{"formula": "SrHfF6", "sg": "Fm-3m", "case": "started as Fm-3m", "xc": "DFT (r2SCAN)", "remark": "without LO-TO splitting", "top zone-centre optical mode [cm^-1]": 629}
{"formula": "Cd2HgSeTe2", "sg": "Cm", "case": "+1.12% shear strain between [001] and [010]", "xc": "DFT (PBEsol)", "energy difference ΔE with respect to the unstrained lattice [meV atom⁻¹]": 0.230, "shear stress τ [GPa]": 0.214}
{"formula": "LaPO3", "sg": "R3m, #160", "xc": "DFT (r2SCAN)", "ρ_calc [g/cc]": 4.596, "avg. NN distance r_NN [Å]": 1.748, "lattice parameter a [Å]": 6.481, "c [Å]": 6.493, "mean P-site bond distance (CN = 3) [Å]": 1.601}
{"formula": "RhIrCu6", "sg": "P4/mmm, #123", "xc": "hybrid DFT (HSE06)", "remark": "doubtful", "D(E) averaged from about 0.2 eV below to about 0.2 eV above E_F [states/eV per atom]": 0.572}
{"formula": "cubic InN", "case": "-1.6% equibiaxial strain in (001)", "xc": "DFT (r2SCAN)", "lowest zone-center optical phonon frequency (negative if imaginary) [cm^-1]": 459.3}
{"formula": "HfCu2", "sg": "P6/mmm", "case": "+0.75% biaxial strain in the (0001) plane", "xc": "SG4", "D(E) averaged from about 0.2 eV below to about 0.2 eV above E_F [states/eV per atom]": 0.504, "mean Fermi velocity ⟨v_F⟩ [10⁵ m/s]": 4.456, "average in-plane normal stress (+ tensile, − compressive) [GPa]": 1.583}
{"formula": "TaTi2SiC4", "sg": "P3m1, #156", "case": "-2.4% uniaxial strain parallel to [0001]", "xc": "HSEsol", "cell volume per atom [Å³/atom]": 12.3}
{"formula": "Sn3Bi2Se6", "sg": "P-31m, #162", "xc": "HSEsol+SOC", "calculated electronic band gap [eV]": 0.00}
{"formula": "ordered Mg0.5Zn0.5O", "sg": "P4/mmm, #123", "case": "+0.5% uniaxial strain parallel to [110]", "xc": "hybrid DFT (HSE06)", "calculated electronic band gap [eV]": 3.42, "experiment": "Mg0.5Zn0.5O (alloy): band gap 4.5 eV (film, metastable solid solution)"}
{"formula": "MgCuAl", "sg": "Imma, #74", "xc": "hybrid DFT (HSE06)", "remark": "without LO-TO splitting", "top zone-centre optical mode [cm^-1]": 422}
{"formula": "MgInGa4S8", "sg": "F-43m", "case": "-3% uniaxial strain along [111], other dimensions held", "xc": "hybrid DFT (HSE06)", "D(E) averaged from about 0.4 eV below to about 0.4 eV above E_F [states/eV per atom]": 0.154, "energy difference ΔE with respect to the unstrained lattice [meV atom⁻¹]": 7.128, "uniaxial stress (tension positive) [GPa]": -3.829}
{"formula": "cubic CdSe", "sg": "F-43m, #216", "case": "-3% equibiaxial strain in (110)", "xc": "DFT (PBEsol)", "remark": "without LO-TO splitting", "top zone-centre optical mode [cm^-1]": 176, "experiment": "unstrained CdSe (zincblende, F-43m): zone-centre TO phonon 169 cm⁻¹ (300 K)"}
{"formula": "La3Y3Zn3AlTl2", "sg": "Imm2, #44", "xc": "hybrid DFT (HSE06)", "D(E) averaged from about 0.4 eV below to about 0.4 eV above E_F [states/eV per atom]": 0.571}
{"formula": "SnPbSe4O12", "sg": "P-1, #2", "xc": "SCAN+rVV10", "remark": "doubtful", "hole effective mass (harmonic mean over directions) [m₀]": 2.511}
{"formula": "Cd2Sn3O8", "sg": "C2/m, #12", "case": "at 4.5 GPa", "xc": "DFT (r2SCAN)", "static relative permittivity": 9.6}
{"formula": "ZnRh2In", "sg": "Fm-3m, #225", "xc": "CHGNet 0.3.0 (machine-learned potential)", "remark": "without LO-TO splitting", "top zone-centre optical mode [cm^-1]": 129}
{"formula": "Ba3Ca3Bi2SbH3", "sg": "R32, #155", "xc": "DFT (PBEsol)", "remark": "doubtful", "static relative permittivity": 20.3}
{"formula": "Al2At3", "sg": "I41/amd", "case": "on the lattice of Tl2At3", "xc": "MVS", "calculated electronic band gap [eV]": 0.00}
{"formula": "V2Ir3Sn", "sg": "P4/mmm", "xc": "hybrid DFT (HSE06)", "ΔE_f [eV per atom]": -0.37}
{"formula": "Cu3Ga", "sg": "Pm-3m, #221", "xc": "mBEEF", "cell volume per atom [Å³/atom]": 12.2}
{"formula": "Sc2HfMn", "sg": "P4/mmm, #123", "xc": "MACE-MPA-0 (machine-learned potential)", "cell volume per atom [Å³/atom]": 20.3}
{"formula": "CdZn2S3", "sg": "I-4m2, #119", "xc": "DFT (r2SCAN)", "lattice parameter a [Å]": 3.902, "c [Å]": 16.84, "ρ_calc [g/cc]": 4.396, "avg. NN distance r_NN [Å]": 2.374, "d_min(Zn–first shell) [Å]": 2.343, "first-shell Zn bond distance (max.) [Å]": 2.350}
{"formula": "RhCu3", "sg": "P-6m2, #187", "xc": "DFT (r2SCAN)", "ΔE_f [eV per atom]": 0.05}
{"formula": "ScTaO4", "sg": "C2/c", "case": "-1.2% biaxial strain in the (001) plane", "xc": "hybrid DFT (HSE06)", "calculated electronic band gap [eV]": 5.46}
{"formula": "CaHfN2", "sg": "I-42d, #122", "xc": "DD-RSH-CAM", "calculated electronic band gap [eV]": 3.94}
{"formula": "PbHg4Te5", "sg": "Imm2", "xc": "r²SCAN+rVV10", "calculated electronic band gap [eV]": 0.73}
{"formula": "Sc3BSn", "sg": "Pm-3m, #221", "xc": "DFT (r2SCAN)", "polycrystalline shear modulus in the Voigt-Reuss-Hill approximation [GPa]": 74.63, "Young's modulus E in the Hill approximation [GPa]": 174.4, "C11 [GPa]": 206.3, "C12 [GPa]": 28.39, "C44 [GPa]": 66.36, "Poisson's ratio (Hill)": 0.169}
{"formula": "Rb2PbZn2S4", "sg": "C2/m", "xc": "DFT (PBEsol)", "average high-frequency dielectric constant": 5.624, "long-wavelength refractive index n_∞ averaged over polarisation directions": 2.372}
{"formula": "BaCu3O4", "sg": "Cmmm", "case": "+1% biaxial strain in the (010) plane", "xc": "PBEsol+D3(BJ)", "magnetization M [μ_B/atom]": 0.06}
{"formula": "ordered Ru2Ge0.5Si0.5", "sg": "P4/mmm, #123", "xc": "hybrid DFT (HSE06)", "cell volume per atom [Å³/atom]": 14.8}
{"formula": "Nb4N5", "sg": "I4/m, #87", "case": "+1.5% uniaxial strain parallel to [100]", "xc": "MACE-MPA-0 (machine-learned potential)", "remark": "without LO-TO splitting", "top zone-centre optical mode [cm^-1]": 509}
{"formula": "IrPdO4", "sg": "Cmmm, #65", "xc": "hybrid DFT (HSE06)", "remark": "without LO-TO splitting", "top zone-centre optical mode [cm^-1]": 756}